When Li$_2$InSbSe$_4$ (#119) is calculated with DFT-LDA (remark: doubtful: it includes the strain energy of another functional's geometry), the energy of mixing from LiInSe2 and LiSbSe2 in the I41/amd structure is -0.024 meV/atom.